Simulation summary

| formula | space group | system | theory | remark | result |
|---|---|---|---|---|---|
| Pd4Ni2Pt3 | Fmm2 | - | hybrid DFT (HSE06) | - | net magnetization 0.55 Bohr magnetons per atom |
| rubidium sodium manganese fluoride (Rb₂NaMnF₆) | - | film, in (100) orientation,, about 12 Å thick, with bromine in place of the outermost fluorine | hybrid DFT (HSE06) | doubtful | workfunction 5.18 eV |
| In₄P₂AsSb | P3m1 | Ga-for-In substitution (next to 3 P and 1 Sb), 1/16 substitution | hybrid DFT (HSE06) | doubtful: the run may have ended in a false, metastable or unconverged electronic or spin state | calculated energy of the lowest unoccupied state relative to the highest occupied state 0.099 eV |
| SrB₂MnO₆ | R3̄ | neutral vacancy on the Sr sublattice, supercell size: 40 atoms | DSH | - | calculated widest gap in the density of states around E_F 2.635 eV; calculated energy of the lowest unoccupied state relative to the highest occupied state 0.065 eV; cell spin magnetic moment 10 μ_B; max. atomic spin moment m_s 3.087 μ_B |